Hg incorporated on the Ga sublattice (Hg$_{\mathrm{Ga}}$) in GaN (charge 0, spin 1/2, about Cs symmetry, nucleus: Ga with 4 N at 1.92 to 1.96 Å, 5.18 Å from the atom with the most spin, mean of 2 alike) was studied in HSE06 (remark: the isotropic part lacks core polarization), where its smallest-magnitude principal value of the ⁶⁹Ga hyperfine tensor equals -6.76 MHz, its gallium-69 hyperfine parameter along the principal axis of second-strongest coupling equals -11.5 MHz and its largest-magnitude principal value of the ⁶⁹Ga hyperfine tensor equals -13.0 MHz.

an unsupported (010) nanosheet of 10 cation layers taken from the θ polymorph of Al$_{2}$O$_{3}$ (C2/m) (3 adsorbed H$_{2}$O per face per 64 Å² surface unit cell, indices based on a 11.8 × 2.9 × 5.6 Å unit cell) was studied in r²SCAN+rVV10 (remark: not checked against measurements), where its in-plane surface stress τ in the direction of the 5.61 Å cell vector (positive in tension) equals -1.04 N/m, its surface stress τ transverse to the 5.61 Å unit-cell edge (τ > 0 tensile) equals -0.39 N/m and its magnitude of the surface shear stress along the 5.61 Å cell edge equals 0.69 N/m.

Within r²SCAN, a free-standing 2.9 nm thick (100) film of TaC (space group Fm-3m) (13 atomic layers, 300 K, current along [011], by projection on atomic spheres) is found to have a ballistic conductance projected onto layer 7 from the top (Ta + C), normalized to the total of 7.3 %.

The reaction Si-N + CH3OH → Si-OCH3 + H-N of one molecule with one Si-N bond in a-Si$_{2}$N$_{2}$O (for a single 1.73 Å bond selected for its low transition-state energy, attacked Si coordinated by 1 O and 3 N, leaving N by 3 Si at 93° and 156° to that bond) was studied in r²SCAN+rVV10 (remark: this method missed its lab check on reaction energies; a learned potential made the glass; the attacked bond doesn't fully break), where its reaction energy relative to the gas-phase molecule and the pristine glass (negative = exothermic) equals -0.01 eV.

Within rev-vdW-DF2//r²SCAN+rVV10, the ligand transfer F* + SiHCl(CH3)2 → Cl* + SiHF(CH3)2, which hands Cl to a top Cd atom (originally bonded to 7 F) on CdF$_{2}$ (111) (surface area of 1.50 nm² per cell) (remark: r2SCAN+rVV10 missed its lab check on barriers; a more strongly bound state lies off this path) is found to have an overall activation energy with desorption included, taken as the largest climb from any state to a later one of 0.31 eV.

Within r²SCAN, heavily Sn-doped InAlP$_{2}$ (P-4m2) with 6.25% substitution on the In sublattice (6.8×10²⁰ cm⁻³) (ordered alloy, neutral dopants in a periodic supercell, undoped r2SCAN lattice parameters, without SOC) (remark: not checked against measurements; its carriers are neither clearly free nor bound) is found to have a net magnetisation per impurity atom of 0.44 μB, a local spin moment m_Sn of 0.06 μB and a local magnetic moment on the neighbors of Sn of 0.12 μB.

gaseous Hf(GeH3)(NMe2)3 (name: tris(dimethylamido)(germyl)hafnium) was studied in binary-encounter-Bethe (BEB) theory on Hartree-Fock orbitals with an ωB97M-V threshold (remark: not checked against measurements), where its electron-impact TICS at 10 eV equals 1.25 Å², its electron-impact TICS at 12 eV equals 2.97 Å², its electron-impact TICS at 15 eV equals 6.37 Å², its electron-impact TICS at 20 eV equals 13.3 Å², its electron-impact TICS at 30 eV equals 23.4 Å² and its electron-impact TICS at 50 eV equals 31.3 Å².

Within r²SCAN, the La–Ta complex (La$_{\mathrm{Hf}}$–Ta$_{\mathrm{Hf}}$) in monoclinic HfO$_{2}$ (defect charge of 0) (remark: such values missed their lab check) is found to have an initial-state shift in O 1s core-electron binding energy (ΔCEBE) from its perfect-crystal value, for a single atom 1.3 Å from the defect center of 0.20 eV, an initial-state shift in O 1s core-electron binding energy (ΔCEBE) from its perfect-crystal value, for a single atom 1.4 Å from the defect center of 0.31 eV, an initial-state shift in O 1s core-electron binding energy (ΔCEBE) from its perfect-crystal value, for a single atom 2.4 Å from the defect center of 0.55 eV, an initial-state shift in O 1s core-electron binding energy (ΔCEBE) from its perfect-crystal value, for a single atom 2.6 Å from the defect center of 0.09 eV, an initial-state shift in O 1s core-electron binding energy (ΔCEBE) from its perfect-crystal value, for a single atom 2.7 Å from the defect center of -0.42 eV and an initial-state shift in O 1s core-electron binding energy (ΔCEBE) from its perfect-crystal value, for a single atom 2.9 Å from the defect center of -0.14 eV.

Within r²SCAN, the (11-22)[1-100] symmetric tilt grain boundary in hcp Ru (pulled along its normal at 0 K with the lateral lattice held, 44-site bicrystal 4.7 Å across at its narrowest with boundaries 13 Å apart, 450 eV cutoff, strain counted from the clean bicrystal's length) is found to have an interatomic distance of the Ru-Ru pair the load elongates most, at 0% strain of 2.70 Å and a centre-to-nearest-nucleus radius of the biggest void at 0% elongation of 2.0 Å.

Re incorporated on the Mg sublattice (Re$_{\mathrm{Mg}}$) in MgO (M$_{tot}$ = 2 μ_B at q = +3, M$_{tot}$ = 3 μ_B at q = +2) was studied in HSE06 (remark: such values missed their lab check), where its E$_{rel}$ (q = +3, from the q = +2 geometry) equals 1.16 eV, its S (q = +3, from the q = +2 geometry) equals 14, its ħω_eff, charge state q = +3, along the +3/+2 configuration coordinate equals 79 meV, its E$_{rel}$ (q = +2, from the q = +3 geometry) equals 1.21 eV, its S (q = +2, from the q = +3 geometry) equals 15 and its ħω_eff, charge state q = +2, along the +3/+2 configuration coordinate equals 76 meV.

Within optB88-vdW//rev-vdW-DF2, Si$_{2}$H$_{6}$* → SiH$_{3}$SiH$_{2}$* + H* on Mo(321) precovered with 10.8 F/nm² (in-plane cell area 1.11 nm²) (remark: the same calculation in rev-vdW-DF2 missed its lab check on clean surfaces' barriers; an adsorbed state may be short-lived; the saddle is mainly another motion than the bond's breaking) is found to have a reverse activation barrier from the separately adsorbed products of 0.21 eV.

heavily Si-doped GaAlAs$_{2}$ (P-4m2) with 6.25% substitution on the Ga sublattice (6.8×10²⁰ cm⁻³) (ordered alloy, neutral dopants in a periodic supercell, undoped r2SCAN lattice parameters, without SOC) was studied in TASK on r²SCAN geometries (remark: the same calculation in HSE06 missed its lab check), where its optical effective mass along the c axis (undoped host, rigid bands, same electron concentration) equals 0.379 mₑ and its optical effective mass normal to c of the undoped host at the same electron density in the rigid-band approximation equals 0.320 mₑ.

An O atom (bonded to 4 In; to 3 In without the defect; 2.45 Å from the defect) at an O vacancy holding one H (charge +1; as H on metal; the missing O was bonded to 3 In and 1 Zn; nearest metals In at 1.9 Å, In at 2.3 Å, In at 2.3 Å, Zn at 2.7 Å and In at 3.3 Å) in amorphous In-Zn oxide (In:Zn = 2:1) was studied in HSE06 on r²SCAN geometries (remark: such values missed their lab check; a learned potential made the glass), where its oxygen-17 quadrupolar coupling C_Q equals 3.66 MHz.

Within r²SCAN ΔSCF on r²SCAN+rVV10 geometries, a Cl atom (bonded to Mo; accepting an H bond from O; one of 4 alike) of intact adsorbed MoOCl4 on hydroxylated anatase TiO$_{2}$(001) slab with 4.7 terminally bound OH per nm² of surface (adsorbate coverage of 0.78 per nm²) (remark: its lab check passed, but had no case like this; the real surface's full reconstruction is left out) is found to have a BE(Cl 2p3/2) relative to E$_{vac}$ of the surface prior to adsorption (single-line experimental calibration) of 204.40 eV.

the pre-reaction complex of the gas-phase protolysis RhCl₃ + PH₃ → Rh(PH₂)Cl₂ + HCl (multiplicity = 1) was studied in ωB97X-D3(BJ), where its Hirshfeld group charge Q of the atoms originating from the first reactant equals -0.39 e.

The [001] step on the (110) surface of Ir (space group Fm$\bar{3}$m) (obtained from the unreconstructed stepped (210) surface with single-layer steps and 4.1 Å terraces) was studied in r²SCAN+rVV10 on rescaled PBEsol geometries (remark: this method missed its lab check), where its E$_{step}$ per period along the step equals 385 meV and its step formation energy β per unit length equals 100.1 meV/Å.

Within RPBE//rev-vdW-DF2, the Al$_{3}$Ti(110) surface reaction AlH(CH$_{3}$)$_{2}$* → Al(CH$_{3}$)$_{2}$* + H* (Al-terminated slab, 17.1 at./nm² of preadsorbed Al) (in-plane cell area 1.4 nm²) is found to have a forward barrier E$_{a}$,fwd, referenced to the adsorbed reactant of 0.53 eV, a reverse activation barrier from the separately adsorbed products of 0.24 eV, a TS energy vs. gas-phase reactant of -0.11 eV and a change in transition-state energy from the clean surface, with both energies relative to the gas of 0.31 eV.

Within HSE06-D3(BJ)//r²SCAN+rVV10, the etch step (*Ge)GeF3 + H(g) → *Ge• + GeHF3(g) (H• breaking the last Ge-Ge back bond; once the site has reacted with 2 F2) on Si$_{0.5}$Ge$_{0.5}$(100) (2×1) reconstruction with one F on each atom of the dimers (surface area of 1.22 nm² per cell) (remark: not checked against measurements; one random arrangement of the alloy) is found to have a net reaction energy including product desorption, relative to the separated reactants of -1.16 eV.

Within HSE06, Zn on Ga's site next to interstitial Li in β-Ga2O3 (space group C2/m) (in its lowest form at each charge) (remark: not checked against measurements) is found to have a trap level E$_{t}$ − E$_{v}$ (+2/+1) of 0.38 eV, a shift per unit pressure of the (+2/+1) defect level measured from the valence band edge, E$_{T}$ − E$_{V}$ of -24 meV/GPa and a pressure derivative of the (+2/+1) level depth below the conduction-band minimum of 70 meV/GPa.

Within r²SCAN+rVV10, tetragonal (P42/nmc) Hf0.5Zr0.5O2 with Mg on 6.25% of the cation sites and Nb on 12.5% of the cation sites (stress-free, one quasi-random Hf13Zr13Nb4Mg2O64 cell) (remark: not checked against measurements; the tetragonal cell is distorted, and is tetragonal only on average) is found to have an ε$_{∞}$ (mean) of 5.01.

The band of the Si-O stretch of O bonded to Mo and Si (mixed with the Si-O stretch of OH bonded to Si; 2 modes per cell) at the reacting site after the step O-H* + (O)2MoCl3* → (O)3MoCl2* + HCl (earlier: MoCl5 binds at O-H and loses Cl as HCl, then the grafted group loses Cl as HCl to another O-H) on amorphous SiO$_{2}$ surface model (OH coverage = 4.1 nm⁻²) (in-plane cell area of 1.5 nm²) was studied in PBEsol (remark: such values missed their lab check in r2SCAN+rVV10; one small patch, and a learned potential made the glass; the product may have lower forms), where its intensity-weighted harmonic frequency ΣI_iω_i/ΣI_i equals 921 cm⁻¹.

La diffusing by the vacancy mechanism in Os (space group P6$_{3}$/mmc) (substitutional on the Os site, paired with V_Os) was studied in PBEsol on r²SCAN geometries (remark: not checked against measurements; may not be converged with the cell's size), where its vacancy–solute binding energy, positive for attraction equals 2.62 eV.

Within r²SCAN, an O atom (bonded to 1 Ga and 2 Zn; 3.02 Å from the defect) at an O vacancy holding two H (charge +2; as one H on metal and a hydroxyl; the missing O was bonded to 1 Ga and 3 Zn; nearest metals Ga at 1.8 Å, Zn at 1.9 Å, Zn at 2.5 Å, Ga at 3.2 Å and Zn at 3.2 Å) in Ga-Zn-O in the amorphous phase (Ga:Zn at. ratio 1:5) (remark: such values missed their lab check; a learned potential made the glass) is found to have an oxygen-17 quadrupolar coupling C_Q of 5.50 MHz and an EFG tensor asymmetry of 0.20.

Within collision-limit rate theory on PBE0-D3(BJ)//ωB97X-D3(BJ), the gas-phase insertion ScCp2Cl + SiCl2 → Sc(SiCl3)Cp2 (remark: the same calculation in ωB97M-V missed its lab check on rates; no saddle was found, and the real rate may be far lower; may be far slower at low pressure; the bond is only partly broken in the product) is found to have a decadic logarithm of an upper limit on the reaction rate constant in cm³ per molecule per second at 100 °C in the high-pressure limit of -9.6, a decadic logarithm of an upper limit on the reaction rate constant in cm³ per molecule per second at 200 °C in the high-pressure limit of -9.5, a decadic logarithm of an upper limit on the reaction rate constant in cm³ per molecule per second at 300 °C in the high-pressure limit of -9.5 and a decadic logarithm of an upper limit on the reaction rate constant in cm³ per molecule per second at 400 °C in the high-pressure limit of -9.4.